Simulation summary

orthorhombic cesium manganese titanium sulfide Cs2MnTiS4 in Fddd was studied in r2SCAN+rVV10, where its m*_DOS (electrons) equals 3.1 m₀, its conduction band effective density of states N_c at 300 K equals 1.4e+20 per cm³, its separation between the lowest conduction band and the next one of the same spin equals 0.27 eV, its m_h* equals 2.9 m₀, its m*_DOS,h equals 5.0 m₀ and its N_V (300 K) equals 2.8e+20 per cm³. cubic CaSiF6 in Fm-3m was studied in r2SCAN meta-GGA, where its m*_DOS (electrons) equals 0.64 m₀, its conduction band effective density of states N_c at 300 K equals 1.3e+19 per cm³, its gap to the next-higher conduction band equals 1.62 eV, its m_h* equals 6.2 m₀, its m*_DOS,h equals 23 m₀ and its N_V (300 K) equals 2.8e+21 per cm³. monoclinic cesium rubidium hafnium selenide CsRbHfSe3 in C2/c was studied in r2SCAN+rVV10, where its m*_DOS (electrons) equals 2.8 m₀, its conduction band effective density of states N_c at 300 K equals 1.1e+20 per cm³, its gap to the next-higher conduction band equals 0.25 eV, its m_h* equals 1.4 m₀, its m*_DOS,h equals 2.2 m₀ and its N_V (300 K) equals 8.3e+19 per cm³. Within r2SCAN+rVV10, C9H10Cl2CuN2 in P-1 is found to have a m*_DOS (electrons) of 17 m₀, a conduction band effective density of states N_c at 300 K of 1.8e+21 per cm³, a separation between the lowest conduction band and the next one of the same spin of 0.99 eV, a m_h* of 33 m₀, a m*_DOS,h of 15 m₀ and a N_V (300 K) of 1.4e+21 per cm³.